Computed values

r2SCAN gives Sr2LaCu4 (R-3m) an E$_{form}$ of -0.1 eV atom⁻¹.
r2SCAN+rVV10 predicts that AuAgTe$_4$ (P2/c, monoclinic) has an E$_{form}$ of -0.1 eV atom⁻¹.
PBE gives RuLa (Pm$\bar{3}$m, cubic) an E$_{form}$ of 0.0 eV atom⁻¹.
r2SCAN gives Ni$_2$LuErI (P6$_3$mc, hexagonal) an E$_{form}$ of -0.7 eV atom⁻¹.
r2SCAN gives PdCaH (P4/mmm, tetragonal) an E$_{form}$ of -0.6 eV atom⁻¹.
vdW-DF-cx predicts that vacancy-ordered double perovskite cesium hexabromopalladate(IV) has an E$_{form}$ of -1.1 eV atom⁻¹.
r2SCAN gives RuB2S3 (P6322) an E$_{form}$ of -0.3 eV atom⁻¹.
r2SCAN+rVV10 predicts that SnInF$_7$ (P$\bar{1}$, triclinic) has an E$_{form}$ of -2.7 eV atom⁻¹.
PBE predicts that antiperovskite Sr3SnO (Pm-3m) has an E$_{form}$ of -1.5 eV atom⁻¹.
PBE gives W$_2$BaP$_2$ (I4/mmm, tetragonal) (non-spin-polarized) an E$_{form}$ of -0.5 eV atom⁻¹.
r2SCAN gives NaLuS2 (R-3m) an E$_{form}$ of -2.1 eV atom⁻¹.
PBE gives BiPbPdAc (P4/nmm, tetragonal) an E$_{form}$ of -0.6 eV atom⁻¹.